First-principles data

| Compound | Case | Method | Remark | Quadrupole coupling C_Q of ¹¹⁵In [MHz] | Field-gradient asymmetry η |
|---|---|---|---|---|---|
| amorphous InGaZnO4 | In atom (bonded to 5 O; 2.48 Å from the defect) at interstitial H (charge -1; as a hydroxyl; nearest metals In at 2.5 Å, In at 2.5 Å, In at 2.6 Å, Zn at 2.9 Å and Ga at 3.1 Å) | r²SCAN | such values missed their lab check, which had only other elements; a learned potential made the glass; metals trap two of the electrons, and in HSE06 such forms are almost never as stable as charge +1; includes a lasting rearrangement of the glass; the sign means little, as η is near 1 | 307 | 0.95 |
| amorphous indium gallium zinc oxide with an atomic ratio of In:Ga:Zn = 2:1:2 | In atom (bonded to 6 O; 3.91 Å from the defect) at an O vacancy holding two H (charge +2; as one H on metal and a hydroxyl; the missing O was bonded to 3 In and 1 Ga; nearest metals Ga at 1.8 Å, In at 2.3 Å, In at 2.5 Å, In at 2.5 Å and Ga at 3.6 Å) | r²SCAN | such values missed their lab check, which had only other elements; a learned potential made the glass | -130 | 0.27 |
| amorphous indium gallium zinc oxide with an atomic ratio of In:Ga:Zn = 10:1:1 | In atom (neighbours O at 2.10, 2.14, 2.18 and 2.27 Å; H at 1.90 Å; nearest metal In at 3.27 Å; 1.9 Å from the defect) at an O vacancy holding one H (charge +1; as H on metal; the missing O was bonded to 3 In; nearest metals In at 2.1 Å, In at 2.2 Å, In at 2.3 Å, In at 3.5 Å and In at 3.8 Å) | r²SCAN | such values missed their lab check, which had only other elements; a learned potential made the glass | 119 | 0.57 |